Q: What does DD-r²SCAN give for Re on Sn's site in rutile SnO2 in P42/mnm (net spin 2 μB at charge +1 and 3 μB at charge 0)?
A: The mass-weighted displacement ΔQ between the charge states (+1/0) is 1.33 amu^½ Å and the largest displacement of an atom between the charge states (+1/0) is 0.10 Å.